DFT results

formula; symmetry; system; method; remark; result; measured
MgO; Fm-3m; (110) surface, 9.0 Å film; LAK; -; ionization potential (IP) 4.97 eV; MgO (Fm-3m): ionisation energy = 9.1 eV (UPS)
(001) cubic zirconium oxide sulfide surface; -; 8.5 Å film; LDA; -; surface energy γ 1.69 J m-2; -
SnSiO4; P21212; (010) surface, 7.4 Å film; PBEsol; -; ionization potential (IP) 7.08 eV; -
bcc Fe; Im-3m; -; LDA; -; total magnetic moment per atom 2.12 μB per atom; saturation moment per atom = 2.22 μB (from saturation magnetisation)
Ge2 O5 Zn1; Cmcm, no. 63; -; r2SCAN; doubtful; direction-averaged hole mass mh (harmonic mean) 1.294 m_e; -
(110) Al3 Cu1 Ir1 Ni1 surface; P4mm, no. 99; 8.4 Å film; PBE; -; WF 4.78 eV; -
BaSeS; Cc; As substituting for S, 1 in 8; PBE; -; "average nearest-neighbor distance at the doped site 2.385 angstrom; ΔV/V (per-atom volumes) 1.854 %"; -
hcp Li; P63/mmc; (0001) surface, 5.1 Å film; rSCAN; -; WF 3.44 eV; Li (phase not stated): work function = 2.9 eV (polycrystal, flagged as not well substantiated, field emission)